Simulation summary

zircon-type hafnium orthosilicate, F_O–Ti_Hf complex, charge -1, Cs symmetry | HSE06 at r2SCAN's lattice | F–Si bond length at the defect: 1.639 Å